DFT results

Be4Zn2S3Se3 (P3m1) | r²SCAN+SOC | V/N: 17.6 A^3/atom
ordered In0.5Ga0.5Bi (P3m1, no. 156) | PET-MAD-S 1.6 (machine-learned potential) | V/N: 35.2 A^3/atom
scheelite-type lutetium orthovanadate, +1% biaxial strain in the (110) plane, other dimensions held | DFT-r2SCAN | static dielectric constant κ: 16.6
GaBP2 (P-4m2), -1% uniaxial strain along [001] | DFT-HSE06 | computed minimum direct band gap: 1.466 eV
MgHg2Cd3S3Te3 (P31m) | SevenNet-l3i5 (machine-learned potential) | S-wave velocity of the polycrystalline material: 1.528 km s⁻¹ | θD from elastic constants: 163.2 K
VGe2 (I4/mmm), +5.4% shear strain between [001] and [110] | DFT-r2SCAN | average nearest-neighbour interatomic distance: 2.586 Å | shortest bond length from V to its first coordination sphere: 2.586 Å | largest V–ligand distance in the first coordination shell: 2.774 Å
hexagonal sodium phosphide | WC | computed minimum direct band gap: 0.460 eV
LaAlSn2 (P-3m1, no. 164) | DFT-HSE06 | ΔEf: -0.45 eV atom⁻¹